{"compound": "tetragonal lanthanum copper zinc germanide LaCuZnGe2", "space_group": "I-4m2", "method": "HSE12", "computed band-gap energy [eV]": 0.00}
{"compound": "CdI2-type vanadium ditelluride", "system": "+1.5% biaxial strain parallel to (0001)", "method": "rev-vdW-DF2", "a [Å]": 3.671, "lattice constant c [Å]": 6.436, "crystal density [g/cm3]": 6.768, "average nearest-neighbor distance ⟨dNN⟩ [Å]": 2.703, "shortest Te nearest-neighbour distance [Å]": 2.703, "longest Te bond length in the first coordination shell [Å]": 2.703, "expt.": "unstrained VTe2 (CdI2 type, P-3m1): a = 3.689, c = 6.405 Å"}
{"compound": "hexagonal La-V compound LaV2", "space_group": "P6/mmm", "method": "PBEsol+SOC", "remark": "not the ground state; doubtful", "D(E) averaged from about 0.2 eV below to about 0.2 eV above EF [states/eV per atom]": 1.602}
{"compound": "rhombohedral lithium lead phosphide Li4PbP2", "space_group": "R-3m", "method": "GGA-PBEsol", "computed band-gap energy [eV]": 0.00}